Computed values

* C1 Ti1 V1 (I-42d, No. 122), (1 1 0) face, film thickness 7.3 Å: r²SCAN (remark: doubtful: the cells may be in different spin or electronic states, so their differences needn't come from the stated change) surface formation energy 2.99 J/m²
* S1 Se1 Tl1 Y1 (P63mc, No. 186), (11-20) face, film thickness 10.1 Å: GGA-PBEsol surface formation energy 0.64 J/m²
* Au3 In2 Pd1 (C2/m, No. 12), (1 0 0) face, film thickness 12.0 Å: OFR2 (remark: doubtful: it includes the strain energy of another functional's geometry) surface formation energy 1.02 J/m²
* VO (P4/nmm), (100) surface, 7.0 Å film: HSE (remark: doubtful: it includes the strain energy of another functional's geometry) surface formation energy 0.87 J/m²
* Ru1 Ti4 (R-3m, No. 166), (11-20) face, film thickness 8.8 Å: vdW-DF (remark: doubtful: it includes the strain energy of another functional's geometry) surface formation energy 2.01 J/m²
* Ru2 Ta1 (I41/amd, No. 141), (0 0 1) face, film thickness 6.0 Å: PET-OMat-S (machine-learned potential) surface formation energy 2.60 J/m²
* As3 Ga2 In3 P2 (Cm, No. 8), (0 1 0) face, film thickness 6.2 Å: r²SCAN surface formation energy 0.70 J/m²
* Ge3 Te4 (C2/m, No. 12), (1 1 0) face, film thickness 11.4 Å: HSE (remark: doubtful: it includes the strain energy of another functional's geometry) surface formation energy 0.11 J/m²
* Al1 Ir1 Ni1 Zr1 (F-43m, No. 216), (1 1 0) face, film thickness 6.6 Å: DFT-LDA (remark: doubtful: it includes the strain energy of another functional's geometry) surface formation energy 2.08 J/m²
* VW2 (I4/mmm), (001) surface, 9.2 Å film: GGA-PBEsol surface formation energy 4.56 J/m²
* Pt4 Rh5 (I4/mmm, No. 139), (0 0 1) face, film thickness 3.8 Å: PET-OMat-S (machine-learned potential) surface formation energy 2.15 J/m²
* B2 AlY, (1 1 0) face, film thickness 15.1 Å: GGA-PBEsol surface formation energy 1.24 J/m²
* Al1 In4 N3 P2 (R3m, No. 160), (11-20) face, film thickness 7.3 Å: r²SCAN+rVV10 surface formation energy 0.59 J/m²
* C2 Ga1 Ge1 Hf4 (P-6m2, No. 187), (11-20) face, film thickness 8.2 Å: r²SCAN surface formation energy 2.32 J/m²
* MgScPd4Sn2 (R-3m), (11-20) surface, 9.1 Å film: HSE (remark: doubtful: it includes the strain energy of another functional's geometry) surface formation energy 1.09 J/m²
* Al2 Pt1 Y1 Zn1 (I4mm, No. 107), (1 0 0) face, film thickness 12.2 Å: DFT-LDA (remark: doubtful: it includes the strain energy of another functional's geometry) surface formation energy 1.63 J/m²
* La1 O1 P1 Zn1 (P4/nmm, No. 129), (1 0 1) face, film thickness 10.9 Å: r²SCAN surface formation energy 0.89 J/m²
* Cu1 Pt1 Sb1 (Cmce, No. 64), (1 1 0) face, film thickness 9.8 Å: HSE (remark: doubtful: it includes the strain energy of another functional's geometry) surface formation energy 1.00 J/m²
* Pt6 Rh2 Ru1 (C2/m, No. 12), (0 1 0) face, film thickness 7.7 Å: optPBE-vdW (remark: doubtful: it includes the strain energy of another functional's geometry) surface formation energy 2.17 J/m²
* Cd4 S5 Sn1 (I4/mmm, No. 139), (1 1 0) face, film thickness 10.9 Å: GGA-PBEsol surface formation energy 0.31 J/m²
* BaLa2Se3 (P-3m1), (10-10) surface, 11.3 Å film: r²SCAN surface formation energy 1.10 J/m²
* Fe3 Si4 (C2/m, No. 12), (0 0 1) face, film thickness 4.4 Å: SevenNet-l3i5 (machine-learned potential) surface formation energy 2.32 J/m²
* Rh1 V1 (Cmmm, No. 65), (1 0 0) face, film thickness 8.6 Å: HSE (remark: doubtful: it includes the strain energy of another functional's geometry) surface formation energy 3.23 J/m²
* hexagonal zirconium monoxide, (10-11) face, film thickness 5.2 Å: HSE12 (remark: doubtful: it includes the strain energy of another functional's geometry) surface formation energy 1.71 J/m²
* Ba1 Mg1 Si1 (Pnma, No. 62), (0 1 0) face, film thickness 9.5 Å: MACE-MPA-0 (machine-learned potential) surface formation energy 0.68 J/m²
* Pd1 Si2 Zr2 (Immm, No. 71), (1 0 0) face, film thickness 5.7 Å: r²SCAN+SOC (remark: doubtful: it includes the strain energy of another functional's geometry) surface formation energy 2.21 J/m²
* Cd1 O3 Zn2 (I-4m2, No. 119), (1 0 0) face, film thickness 5.0 Å: GGA-PBEsol surface formation energy 0.98 J/m²
* chromium antimony trisulfide (Pnma, No. 62), (0 0 1) face, film thickness 18.8 Å: mBEEF (remark: doubtful: it includes the strain energy of another functional's geometry) surface formation energy 0.08 J/m²
* TiPtGe2 (Pmc21), (110) surface, 8.9 Å film: DFT-LDA (remark: doubtful: it includes the strain energy of another functional's geometry) surface formation energy 1.21 J/m²
* Au2Zn2In (P4/mbm), (100) surface, 7.8 Å film: HSE (remark: doubtful: it includes the strain energy of another functional's geometry) surface formation energy 0.70 J/m²
* Cu2 In1 Lu2 (P4/mbm, No. 127), (1 0 0) face, film thickness 3.6 Å: GGA-PBEsol surface formation energy 1.48 J/m²
* fcc ruthenium, (1 1 0) face, film thickness 8.0 Å: GGA-PBEsol surface formation energy 3.20 J/m²